{"compound": "the gas-phase reaction TaI5 + H2 → TaHI4 + HI", "method": "PBE0-D3(BJ)", "remark": "not checked against measurements; the saddle lies below the separated products", "apparent enthalpy barrier of the single step at 298 K, relative to infinitely separated reactants [kJ mol⁻¹]": 78.7, "activation entropy ΔS‡ at 298 K and 1 bar, elementary step, referenced to the isolated reactants [J/(mol K)]": -120}
{"compound": "gaseous Mo(O)HCl", "system": "name: chlorohydridooxomolybdenum", "method": "ωB97M-V without VV10//ωB97X-D3(BJ)", "remark": "not checked against measurements", "static isotropic electronic polarizability α_iso [Å3]": 8.65}